Calculated properties

- vanadium aluminium carbide (P63/mmc), point defect Mn_{V}: optB86b-vdW on r2SCAN geometries μ(Mn) 1.46 μB
- interstitial H near the interface of amorphous Al2O3 on amorphous Si3N4, 2.3 Å into the amorphous Si3N4 from interface 2, bonded to 1 N at charge +1, bonded to 1 Al + 1 Si at charge -1: HSE06 (remark: one site in one model) total spin magnetization in charge state +1 0.00 μB, d(H–N), shortest bond of the H atom, q = +1 1.023 angstrom, intrinsic atomic orbital charge, H atom, q = +1 0.32 e
- Sn at the Σ5 (310)[001] symmetric tilt grain boundary of Ir (fcc), substitutional solute on the Ir site, 1.07 atoms nm⁻²: r2SCAN minimum Sn-Ir distance 2.76 angstrom, QTAIM (Bader) atomic charge of the Sn solute 1.10 e, normal expansion relative to the clean grain boundary 0.04 angstrom
- Mo(acac)3 on Mo(110) with 11.4 preadsorbed Si atoms per nm², 1.75 nm² cell, acac: acetylacetonate: rev-vdW-DF2 (remark: this method missed its lab check on clean surfaces; it binds differently on the clean surface) change in E_ads with respect to the pristine surface (positive = less strongly bound) 5.17 eV
- Cl-covered monoclinic HfO2(-111), 9.2 Cl atoms/nm², reaction Hf(acnac)* + Cl* + Hacnac(g) → Hf(acnac)2* + HCl(g) (acnac = 4-iminopent-2-en-2-olate) at a top Hf atom (originally bonded to 4 O and 3 Cl), surface unit cell of 1.31 nm²: RPBE//r2SCAN+rVV10 (remark: not checked against measurements; includes the strain of a crowded layer; may include a rearrangement of the surface) ΔE of ligand uptake 1.25 eV
- first intermediate along the pathway for F⁻-induced breaking of the Si-Ge bond of Si(OH)F2-GeH3 in water, with Si(OH)F2-GeH3 as a SiGe cluster model, 3 further explicit waters, etchant at 1 mol/L, associative path; at this point: adduct: B3LYP-D4/C-PCM length of the Si–Ge bond to the leaving group 2.393 angstrom
- clean Rh(111), N atom (bonded to 2 C and Al, and to Rh of the surface; one of 3 alike) of intact adsorbed Al(NMe2)3, surface concentration Γ = 1.01 nm⁻²: r2SCAN ΔSCF on r2SCAN+rVV10 geometries (remark: its lab check passed, but had no case like this) EB(N 1s) (EF = 0, calibrated to one experimental line) 398.61 eV
- Si-N cleavage reaction in silicon nitride wet etching by aqueous OH⁻ (model cluster Si(OH)3-NH2), microsolvated by 2 extra waters, 1 mol/L etchant, associative route: LC-ωPBE-D3(BJ)/SMD//B3LYP-D4 (remark: this method missed its lab check) G(reactant complex) − G(separated reactants) at 25 °C -0.3 kJ mol⁻¹, ΔG of TS1 for Si-O bond formation at 25 °C with respect to the separate reactants 45.6 kJ mol⁻¹, Gibbs free energy of the first intermediate (adduct) relative to the separated reactants at 25 °C 12.7 kJ mol⁻¹, Gibbs energy ΔG of transition state 2 (transfer of hydrogen) relative to the infinitely separated reactants at 25 °C 24.5 kJ mol⁻¹, G(INT2, adduct) − G(separated reactants) at 25 °C 1.2 kJ mol⁻¹, G(TS3, H transfer) − G(isolated reactants) at 25 °C 5.1 kJ mol⁻¹
- aqueous conversion of [Hf(C5H7O2)2(H2O)4]²⁺ (square antiprismatic, singlet, ligand bound by 4 carbonyl O) to [Hf(C5H7O2)2(H2O)3]²⁺ (capped trigonal prismatic, singlet, ligand bound by 4 carbonyl O), balanced by liquid water; ligand, in any protonation state: acetylacetonate: ωB97M-V/SMD//B3LYP-D4 with no outer waters (remark: not checked against measurements) ΔG° at 25 °C 5.7 kJ mol⁻¹
- aluminium antimonide (F-43m), Cu substituting for Al at the Al core of a 30° Shockley partial, Burgers vector 1/6⟨112⟩, line along ⟨110⟩, glide plane (111), core structure: glide set, with its core atoms paired along the line, one defect per 17.5 Å of line: r2SCAN shortest interatomic distance to Cu at the core in charge state 0 2.50 angstrom, q_Löwdin(Cu) at the dislocation core, defect charge q = 0 0.67 e, separation between the most favourable binding site and the centre of the dislocation core in charge state 0 0.6 angstrom, excess Voronoi volume of its most stable site in the clean dislocation core, for charge state 0 -3.7 %
- the second transition state in the aqueous cleavage of the Cd-Se bond of Cd(OH)(H2O)2-SeH (a cluster model of CdSe) by HCl, 3 further explicit waters, etchant at 1 mol/L, its parts already together, a path on which the metal first binds the new group; at this point: Cd-Se breaks: ωB97M-V/SMD//B3LYP-D4 WBI(Cd–Se_leaving) 0.04, IAO charge on the central Cd atom 1.53 e, q_IAO(leaving Se) -0.83 e
- monoclinic zirconium(IV) oxide (P21/c), (N_{O}–C_{O}) defect complex, charge +2, spin 1/2, on the O site with 3 Zr at a mean 2.09 Å and the O site with 3 Zr at a mean 2.09 Å, about C1 symmetry, nucleus: Zr with 6 O at 2.04 to 2.29 Å and 1 C at 2.41 Å, 2.41 Å from the atom with the most spin: DD-PBE0 on HSE06 geometries site spin magnetisation (Voronoi-cell integration) 0.053 electrons